Crystal, System, Method, Remark, "Core-level Si 2p3/2 binding-energy shift (relative to Si bonded to O and 3 C in gaseous SiMe3(OEt), after adding the adsorbate-free surface's work function) [eV]"
bare Mo(110), "Si atom (bonded to O and 3 C) of intact adsorbed SiMe3(OEt), coverage 0.89 per nm²", RPBE ΔSCF on r2SCAN+rVV10 geometries, not checked against measurements; the hole is probably overscreened in this small cell, -0.09